TASK predicts that a near-interface H_i at the GaN(1-100)/Si3N4 interface (0.0 Å into the GaN from interface 2, bonded to 1 N at charge +1, bonded to 1 Si at charge -1) (remark: one site in one model; shallow levels aren't counted; its depth differs with its charge) has a lowest-energy charge state with the Fermi level at the GaN valence band edge of 1 e and a thermodynamically stable charge state at EF = E_CBM in GaN of -1 e. r²SCAN+rVV10//rev-vdW-DF2 predicts that the reaction AlCl3* → AlCl2* + Cl* on Al/Sc-terminated Al3Sc(111) precovered with 2.5 (MeCp) per nm² (2.03 nm² cell) (remark: the same calculation in rev-vdW-DF2 missed its lab check on clean surfaces' barriers; the saddle has no imaginary mode on a rigid slab; the surface itself rearranges; the layer rearranges into a higher form than its reference, and a lower one may exist; may include a further rebuilding of the surface) has a transition-state energy referenced to the vapour-phase reactant of -1.44 eV.